Calculated properties

Compound, Symmetry, System, Method, Remark, Result
baddeleyite-type HfO2, -, "fluorine interstitial (F_i), μ_tot(q = 0) = 1 μB, μ_tot(q = -1) = 0 μB, q = -1 in a metastable atomic configuration", DD-r²SCAN, "such barriers missed their lab check, and real ones can be far lower", "classical barrier to electron trapping by the defect in charge state 0, from configuration-coordinate curves 0.72 eV; Marcus activation energy for electron capture by the defect in charge state 0 0.97 eV"
alpha-quartz SiO2, P3221, "iridium interstitial (Ir_i), μ_tot(q = +3) = 0 μB, μ_tot(q = +2) = 1 μB, q = +2 in a metastable atomic configuration", DFT (r2SCAN), "a lower electronic state was found; an unsure charge correction; one charge would lose its carrier to a band; such barriers missed their lab check, and real ones can be far lower", "height of the crossing point above the initial-state minimum in the configuration coordinate diagram, hole capture at q = +2 0.69 eV; Marcus barrier for hole capture in charge state +2 0.65 eV"
β-Si3N4, P63/m, "vacancy–vacancy complex (V_N–V_Si), N site in a shell of 3 Si, mean radius 1.74 Å, charge states 0 and -1 with net moments of 1 μB and 0 μB respectively, the 0 state being metastable", DFT (r2SCAN), "from an extrapolated curve; such barriers missed their lab check, and real ones can be far lower", "height of the crossing point above the initial-state minimum in the configuration coordinate diagram, hole capture at q = -1 0.00 eV; Marcus barrier for hole capture in charge state -1 0.00 eV"
4H-SiC, P63mc, "carbon-site fluorine (F_C), at the k site of C, total magnetic moment 1 μ_B for q = +2 and 0 μ_B for q = +1", hybrid DFT (HSE06), "one charge is never the lowest (negative U); such barriers missed their lab check, and real ones can be far lower", "height of the crossing point above the initial-state minimum in the configuration coordinate diagram, hole capture at q = +1 0.00 eV; Marcus barrier for hole capture in charge state +1 0.00 eV"